Computed values

1. ZnAlPSe in R3m, rhombohedral, In dopant on a Zn site, defect formation energy minimized over growth conditions: r2SCAN with HSE06 band edges E_f(q = +1, E_F = E_VBM) -1.03 eV, E_f(q = -1, E_F = E_VBM) 4.17 eV
2. titanium trisulphide in P2₁/m, monoclinic, As dopant on a S site, 2e site, x = 0.03, y = 0.25, z = 0.82, in the growth limit that most favours the defect: r2SCAN+rVV10 with HSE06 band edges (remark: further charges may be stable) E_f(q = +3, E_F = E_VBM) 1.33 eV, E_f(q = +2, E_F = E_VBM) 1.51 eV, E_f(q = +1, E_F = E_VBM) 1.54 eV, E_f(q = 0, E_F = E_VBM) 1.79 eV, E_f(q = -1, E_F = E_VBM) 2.40 eV
3. B2CS in I-42d, S on C's site, in the growth that favours it most: r2SCAN with HSE06 band edges (remark: further charges may be stable) E_f(q = +2, E_F = E_VBM) 0.64 eV
4. tetragonal yttrium orthoniobate, Zr dopant on an Y site, defect formation energy minimized over growth conditions: r2SCAN with HSE06 band edges (remark: further charges may be stable) E_f(q = +1, E_F = E_VBM) -3.73 eV, E_f(q = 0, E_F = E_VBM) 0.65 eV
5. digallium pentatelluride in I4/m, tetragonal, I dopant on a Te site, Wyckoff position 8h (0.19, 0.33, 0), at the chemical potential limit most favourable to the defect: r2SCAN+rVV10 with HSE06 band edges (remark: further charges may be stable) E_f(q = +1, E_F = E_VBM) 0.49 eV, E_f(q = 0, E_F = E_VBM) 2.00 eV
6. GaTeCl in Pnnm, Te on Cl's site, in the growth that favours it most: r2SCAN+rVV10 with HSE06 band edges E_f(q = +3, E_F = E_VBM) 0.50 eV, E_f(q = +2, E_F = E_VBM) 0.16 eV, E_f(q = +1, E_F = E_VBM) 0.29 eV, E_f(q = 0, E_F = E_VBM) 1.12 eV, E_f(q = -1, E_F = E_VBM) 2.73 eV
7. praseodymium oxide bromide in P4/nmm, tetragonal, Br self-interstitial, defect formation energy minimized over growth conditions: r2SCAN+rVV10 with HSE06 band edges E_f(q = +1, E_F = E_VBM) 2.98 eV, E_f(q = 0, E_F = E_VBM) 4.84 eV, E_f(q = -1, E_F = E_VBM) 6.98 eV
8. wolframite-type GaTaO4 in P2/c, interstitial Ta, in the growth that favours it most: r2SCAN with HSE06 band edges (remark: further charges may be stable) E_f(q = -1, E_F = E_VBM) 10.75 eV, E_f(q = -2, E_F = E_VBM) 15.69 eV, E_f(q = -3, E_F = E_VBM) 20.86 eV